First-principles data

r2SCAN+rVV10 run on Al2CS (space group Pna2_1, orthorhombic) finished: average volume per atom = 15.2 Å^3/atom
HSE run on Mg2GeTe4 (space group Pnma, orthorhombic) finished: calculated minimum vertical gap between the valence and conduction bands = 1.24 eV
r²SCAN run on Sr8Ti7SiO24 (space group Pm-3m) finished: formation energy = -3.40 eV per atom
GGA-PBEsol run on Pd2HfGa (space group P6_3/mmc, hexagonal), (21-30) surface finished: specific surface energy = 1.88 J/m2
r²SCAN run on CuMnS2 (space group C2/m), (110) surface, another cut finished: specific surface energy = 0.46 J/m2
HSE run on rubidium tellurate (space group C2/m, monoclinic) finished: average volume per atom = 21.5 Å^3/atom
r2SCAN, against HSE06's band edges run on tetragonal diindium trisulfide, zinc substitutional on indium finished: donor depth below E_c = 0.96 eV, depth of the defect's deepest level from the nearer band edge = 0.91 eV, acceptor transition level relative to the valence band maximum = 0.91 eV, classical energy barrier to non-radiative capture at the defect = 0.07 eV, photon energy at the acceptor emission maximum = 0.43 eV
r²SCAN run on Mn2Ga5 (space group P4/mbm) finished: formation energy = -0.15 eV per atom
r²SCAN run on ScNiGa2 (space group Cmcm, orthorhombic) finished: volumetric mass density = 6.60 g/cm^3, decomposition energy ΔE_d (compound minus competing phases) = -44 meV per atom, E_coh per atom = 4.28 eV per atom, DOS at E_F = 0.37 per eV per atom
r²SCAN run on MgReB4 (space group Pbam) finished: compression modulus = 226 GPa
r²SCAN run on Y3Pa3Ge2Si9 (space group Pmm2, orthorhombic) finished: shear modulus = 53 GPa, modulus of elasticity = 136 GPa
r2SCANh run on TlLa15AcIr15O48 (space group P1) finished: average volume per atom = 12.8 Å^3/atom
DD-RSH-CAM with spin-orbit coupling run on Ba2CaH6 (space group Fm-3m, cubic) finished: calculated band gap = 4.12 eV
r²SCAN run on B20-type manganese monogermanide finished: volumetric mass density = 7.40 g/cm^3, E_coh per atom = 3.62 eV per atom, DOS at E_F = 0.409 per eV per atom
GGA-PBEsol run on YbPdAuIn (space group F-43m) finished: volumetric mass density = 12.67 g/cm^3, decomposition energy ΔE_d (compound minus competing phases) = 38 meV per atom, DOS at E_F = 0.99 per eV per atom
r²SCAN run on Ir2GaGe2 (space group P-4c2, tetragonal), (112) surface finished: workfunction = 4.69 eV
r²SCAN run on 312 MAX phase Zr3SnC2, (10-12) surface finished: workfunction = 3.41 eV
r²SCAN run on Nb2CrB2 (space group P4/mbm, tetragonal) finished: volumetric mass density = 7.54 g/cm^3, decomposition energy ΔE_d (compound minus competing phases) = 23 meV per atom, E_coh per atom = 6.40 eV per atom, DOS at E_F = 0.27 per eV per atom
r²SCAN run on WB6O12 (space group R-3, rhombohedral) finished: average volume per atom = 10.6 Å^3/atom
r2SCAN, against HSE06's band edges run on Ruddlesden-Popper distrontium titanate, sodium substitutional on strontium finished: donor depth below E_c = 2.70 eV, depth of the defect's deepest level from the nearer band edge = 0.82 eV, acceptor transition level relative to the valence band maximum = 0.82 eV
r²SCAN run on Zr3Re5Be (space group R-3, rhombohedral) finished: volumetric mass density = 13.44 g/cm^3, decomposition energy ΔE_d (compound minus competing phases) = 8 meV per atom, E_coh per atom = 6.91 eV per atom, DOS at E_F = 0.57 per eV per atom
r²SCAN run on lutetium orthoniobate (space group C2/m, monoclinic) finished: average volume per atom = 14.9 Å^3/atom
r²SCAN run on Ni3Sb (space group Pmmn) finished: compression modulus = 188 GPa
r²SCAN run on Ca2Mg2ThGe3O12 (space group I4_1/acd, tetragonal) finished: net magnetic moment μ = 0.00 μ_B/atom
spin-polarised G0W0 from r2SCAN run on IrB6O12 (space group R-3), start: r²SCAN finished: E(lowest empty d) − E_CBM (G0W0, r2SCAN starting point) = 0.00 eV
r²SCAN run on LiScRh4Ga2 (space group R-3m) finished: net magnetic moment μ = 0.00 μ_B/atom
r²SCAN run on λ-cobalt(IV) oxide finished: formation energy = -0.97 eV per atom
r2SCAN+rVV10 run on RaGe3 (space group P6_3/mmc, hexagonal) finished: Wulff-shape surface energy Σγ_hkl A_hkl/ΣA_hkl = 0.58 J/m2, largest {hkl} Wulff area fraction = 42 %, Wulff shape flatness = 1.32, degree of elongation of the equilibrium particle shape = 1, equilibrium crystal shape (ECS) sphericity Ψ = 0.94, nanoparticle formation energy (size 5 nm) = -0.220 eV per atom
r2SCAN+rVV10 run on BaSrBe4N4 (space group I4/mcm) finished: net magnetic moment μ = 0.00 μ_B/atom
r2SCAN+U run on Ba2CaCrO6 (space group Ima2, orthorhombic) finished: calculated band gap = 0.89 eV
r2SCAN+rVV10 run on Cs4Pr6OsI13 (space group C2/m, monoclinic) finished: volumetric mass density = 5.00 g/cm^3, decomposition energy ΔE_d (compound minus competing phases) = -14 meV per atom
r2SCAN+rVV10 run on KNbSe2 (space group P6_3/mmc, hexagonal), (0001) surface finished: specific surface energy = 0.63 J/m2